amorphous As30Ge30Te40 by r2SCAN with HSE06's shift (remark: a learned potential made the glass; this method failed a lab check: Tauc gap, between like materials) → calculated Tauc-plot optical bandgap 0.639 eV
a-Al0.63Y0.16Si0.14Hf0.07O1.605 by r2SCAN+rVV10 (remark: a learned potential made the glass) → mass density (ρ) 3.940 g cm⁻³, elastic modulus (E) 129 GPa, average coordination number of the cations 4.91, mean bond length 1.921 Å, energy of formation -3.33 eV atom⁻¹
amorphous Sb45As21Te26Se8 by r2SCAN+rVV10 (remark: a learned potential made the glass) → mass density (ρ) 5.785 g cm⁻³, elastic modulus (E) 24.6 GPa, average atomic coordination 2.87, mean bond length 2.790 Å, energy of formation 0.0442 eV atom⁻¹
a-Hf0.83Al0.17OxNy (N/(N+O) = 0.05) by r2SCAN+rVV10 (remark: a learned potential made the glass) → mass density (ρ) 8.797 g cm⁻³, elastic modulus (E) 164 GPa, average coordination number of the cations 6.13, mean bond length 2.076 Å, energy of formation -3.54 eV atom⁻¹
a-Si0.4B0.39Zn0.21O1.595 by r2SCAN with HSE06's shift (remark: a learned potential made the glass) → calculated Tauc-plot optical bandgap 5.30 eV, refractive index at 633 nm 1.547
amorphous Si83La17 oxide by r²SCAN (remark: a learned potential made the glass) → ΔEf -3.04 eV atom⁻¹
amorphous Ga11Te89 by r2SCAN+rVV10 (remark: a learned potential made the glass) → mass density (ρ) 5.612 g cm⁻³, elastic modulus (E) 20.0 GPa, average atomic coordination 2.50, mean bond length 2.779 Å, energy of formation 0.0108 eV atom⁻¹
a-Nb0.68La0.32O2.18 by r2SCAN+rVV10 (remark: a learned potential made the glass) → mass density (ρ) 5.035 g cm⁻³, elastic modulus (E) 71.1 GPa, average coordination number of the cations 6.23, mean bond length 2.171 Å, energy of formation -3.17 eV atom⁻¹